When the 3C polytype of SiC (F-43m) in which phosphorus substitutes for 1.56% of the silicon atoms (7.6×10²⁰ dopants per cm³) (periodic dopants in the neutral charge state, lattice vectors of the r2SCAN-relaxed undoped host, spin-orbit effects omitted) is calculated with HSE06 on r2SCAN geometries (remark: not checked against measurements), the doping-induced valence band edge shift (aligned at the host cores) is -0.021 eV, the retained spectral weight at the valence band maximum (VBM) is 98 %, the P character of the VBM is 0.3 %, the shift of the conduction band minimum on doping, referenced to the host atomic cores is -0.061 eV, the retained spectral weight at the conduction band minimum (CBM) is 100 % and the P contribution to the conduction band minimum is 2.4 %.

We ran LAK on r2SCAN geometries on crystalline silicon (Fd-3m) with 3.9×10²⁰ cm⁻³ of nitrogen impurities occupying 0.781% of the lattice sites (neutral impurities periodically arranged on sites of 3m symmetry, undoped crystal's r2SCAN cell dimensions, no spin-orbit interaction) (remark: not checked against measurements; another form is close in energy, and other methods may prefer it) and found that its doping-induced valence band edge shift (aligned at the host cores) is -0.006 eV, its retained spectral weight at the valence band maximum (VBM) is 92 %, its N character of the VBM is 0.9 %, its valence-band-edge spin splitting ΔE_v (minority − majority) is -0.010 eV, its shift of the conduction band minimum on doping, referenced to the host atomic cores is -0.043 eV and its retained spectral weight at the conduction band minimum (CBM) is 52 %.

When SnO2 (P42/mnm) with Pb on 4.17% of the Sn sites (1.1×10²¹ cm⁻³) (periodic array of neutral dopants, at the undoped r2SCAN lattice, no spin-orbit coupling) is calculated with LAK on r2SCAN geometries (remark: not checked against measurements), the doping-induced valence band edge shift (aligned at the host cores) is -0.013 eV, the retained spectral weight at the valence band maximum (VBM) is 100 %, the Pb character of the VBM is 0.0 %, the shift of the conduction band minimum on doping, referenced to the host atomic cores is -0.152 eV, the retained spectral weight at the conduction band minimum (CBM) is 95 % and the Pb contribution to the conduction band minimum is 8.4 %.

We ran HSE06 on r2SCAN geometries on SiGe (F-43m) with Sb on 3.12% of the Si sites (7.3×10²⁰ cm⁻³) (ordered alloy, periodic array of neutral dopants, at the undoped r2SCAN lattice, no spin-orbit coupling) (remark: not checked against measurements) and found that its doping-induced valence band edge shift (aligned at the host cores) is -0.035 eV, its retained spectral weight at the valence band maximum (VBM) is 99 %, its Sb character of the VBM is 2.9 %, its shift of the conduction band minimum on doping, referenced to the host atomic cores is -0.068 eV, its retained spectral weight at the conduction band minimum (CBM) is 98 % and its Sb contribution to the conduction band minimum is 4.7 %.

When Si (Fd-3m) with As on 0.781% of the Si sites (3.9×10²⁰ cm⁻³) (periodic array of neutral dopants, at the undoped r2SCAN lattice, no spin-orbit coupling) is calculated with HSE06 on r2SCAN geometries (remark: not checked against measurements), the doping-induced valence band edge shift (aligned at the host cores) is -0.024 eV, the retained spectral weight at the valence band maximum (VBM) is 99 %, the As character of the VBM is 0.7 %, the shift of the conduction band minimum on doping, referenced to the host atomic cores is -0.048 eV, the retained spectral weight at the conduction band minimum (CBM) is 96 % and the As contribution to the conduction band minimum is 2.7 %.

We ran TASK on r2SCAN geometries on the P63mc phase of GaN incorporating 1.2×10²¹ Se atoms per cm³ in place of 2.78% of its N atoms (periodic dopants in the neutral charge state, lattice vectors of the r2SCAN-relaxed undoped host, spin-orbit effects omitted) (remark: not checked against measurements) and found that its doping-induced valence band edge shift (aligned at the host cores) is -0.010 eV, its retained spectral weight at the valence band maximum (VBM) is 96 %, its Se character of the VBM is 3.8 %, its shift of the conduction band minimum on doping, referenced to the host atomic cores is -0.062 eV, its retained spectral weight at the conduction band minimum (CBM) is 96 % and its Se contribution to the conduction band minimum is 0.7 %.

When Te-doped InAs (F-43m, 6.25% of As sites substituted, 1.1×10²¹ cm⁻³) (neutral dopants in a periodic supercell, lattice constants fixed at the undoped r2SCAN+rVV10 values, without SOC) is calculated with r²SCAN (remark: not checked against measurements), the doping-induced valence band edge shift (aligned at the host cores) is -0.098 eV, the retained spectral weight at the valence band maximum (VBM) is 99 %, the Te character of the VBM is 5.2 %, the shift of the conduction band minimum on doping, referenced to the host atomic cores is -0.029 eV, the retained spectral weight at the conduction band minimum (CBM) is 99 % and the Te contribution to the conduction band minimum is 1.8 %.

We ran TASK on r2SCAN geometries on the 3C polytype of SiC (F-43m) in which bismuth substitutes for 0.926% of the silicon atoms (4.5×10²⁰ dopants per cm³) (periodic dopants in the neutral charge state, lattice vectors of the r2SCAN-relaxed undoped host, spin-orbit effects omitted) (remark: not checked against measurements) and found that its doping-induced valence band edge shift (aligned at the host cores) is -0.019 eV, its retained spectral weight at the valence band maximum (VBM) is 99 %, its Bi character of the VBM is 0.3 %, its shift of the conduction band minimum on doping, referenced to the host atomic cores is -0.023 eV, its retained spectral weight at the conduction band minimum (CBM) is 99 % and its Bi contribution to the conduction band minimum is 1.9 %.